Calculations on Al-site In (3-fold site) in Ba3Al5 (P63/mmc, #194) (1 of 20 replaced) with HSE06 yield an electronic density of states near the Fermi level (within about 0.4 eV) of 0.354 states/eV per atom. Calculations on neutral antisite Ga on the Ni sublattice in UNiGa5 (P4/mmm, #123) (28 atoms/cell) with HSE06 (remark: not the ground state) yield an electronic density of states near the Fermi level (within about 0.4 eV) of 0.318 states/eV per atom, a DOS spin polarization near EF of 2.49 % and a max. atomic spin moment ms of 2.230 μB. Calculations on Ni-site Pd (site 1 of 4) in MgSc3Ni8 (Cm, #8) (1 of 24 replaced) with PBEsol yield an electronic density of states near the Fermi level (within about 0.4 eV) of 0.837 states/eV per atom. Calculations on Ca2Pd3Ag (R-3m) with LAK yield an electronic density of states near the Fermi level (within about 0.4 eV) of 0.386 states/eV per atom. With PBEsol, we obtain for Ba3TaNbCrO9 (P3m1, #156) an electronic density of states near the Fermi level (within about 0.4 eV) of 0.132 states/eV per atom, a DOS spin polarization near EF of -78.52 %, a highest Γ-point phonon frequency of the simulation cell of 721.5 cm^-1 and a max. atomic spin moment ms of 2.084 μB. Calculations on ordered SnS1.5Te0.5 (P3m1, #156) with r²SCAN+D3(BJ) yield an electronic density of states near the Fermi level (within about 0.4 eV) of 0.215 states/eV per atom. Calculations on Si-site As (next to 2 Co and 2 Ni) in Co3NiSi8 (P4/mmm, #123) (1 of 32 replaced) with r²SCAN+SOC yield an electronic density of states near the Fermi level (within about 0.4 eV) of 0.248 states/eV per atom. Calculations on a neutral Mo vacancy (next to 10 Mo and 4 Ta) in TaMo2 (P4/mmm, #123) (24 atoms/cell) with PBEsol yield an electronic density of states near the Fermi level (within about 0.4 eV) of 0.686 states/eV per atom. Calculations on YIrAsO (P4/nmm, #129) with r²SCAN+D3(BJ)-ATM+SOC yield an electronic density of states near the Fermi level (within about 0.4 eV) of 0.287 states/eV per atom. Calculations on a neutral Te vacancy (next to 2 Rh, 1 Ru and 1 Te) in RuRhTe4 (P21/c, #14) (24 atoms/cell) with TM yield an electronic density of states near the Fermi level (within about 0.4 eV) of 0.395 states/eV per atom. Calculations on Sc-site Hf in scandium arsenide (P63/mmc, #194) (1 of 16 replaced) with r2SCAN yield an electronic density of states near the Fermi level (within about 0.4 eV) of 0.219 states/eV per atom. With HSE06, we obtain for Zr substituting for Ca (next to 4 Ag and 4 Zn) in Ca3Ag2Zn (P4/mmm) (1 in 12) an electronic density of states near the Fermi level (within about 0.4 eV) of 0.533 states/eV per atom. Calculations on Nb-site Cd (7-fold site) in Nb3B4 (C2/m, #12) (1 of 15 replaced) with r2SCAN yield an electronic density of states near the Fermi level (within about 0.4 eV) of 0.247 states/eV per atom. With r²SCAN+SOC, we obtain for Sr2Cu3InSn4 (C222) an electronic density of states near the Fermi level (within about 0.4 eV) of 0.294 states/eV per atom. With r2SCAN, we obtain for Si-site As in Ti5Si2Bi (Fmmm, #69) (1 of 8 replaced) an electronic density of states near the Fermi level (within about 0.4 eV) of 0.913 states/eV per atom. Calculations on a neutral Y vacancy (site 1 of 2) in SrY4Se5 (R-3m, #166) (30 atoms/cell) with rev-vdW-DF2 yield an electronic density of states near the Fermi level (within about 0.4 eV) of 0.345 states/eV per atom.